F on O's site in amorphous InGaZnO4 of low density (4.75 g/cm³) (at an O site originally bonded to In at 2.11 Å, In at 2.14 Å, In at 2.26 Å) was studied in DD-PBE0 (remark: a learned potential made the glass; not checked against measurements; one site in one model), where its E_CBM - E(1+/1−) equals 0.19 eV.

Within HISS, a peroxide-type STH defect (q = +2) in a-InGaZnO (In/Ga/Zn = 1/1/2) (within a few Å of an O atom contributing to the VBM, initially fourfold coordinated by Zn (1.93, 1.97, 1.98, 2.04 Å)) (remark: a learned potential made the glass; not checked against measurements, and a related check on crystals missed; one site in one model) is found to have an E_CBM - E(2+/0) of 2.23 eV and an E(2+/0) - E_VBM of 1.24 eV.

the fluorine-on-oxygen substitutional defect in amorphous indium-gallium-zinc oxide (In:Ga:Zn molar ratio of 10:1:1) (O site originally coordinated by four In atoms at 2.09, 2.15, 2.26 and 2.42 Å) was studied in HSE06 (remark: a learned potential made the glass; not checked against measurements; one site in one model; in a larger cell the conduction band may take its electrons), where its E_CBM - E(1+/1−) equals -1.30 eV.

an O vacancy in amorphous In-Ga-Zn oxide (In:Ga:Zn = 2:3:1) (mean over samples) was studied in DD-PBE0 (remark: a learned potential made the glass; not checked against measurements), where its +2/0 transition level depth below the conduction band edge, from the global-minimum site of each charge state equals 0.25 eV.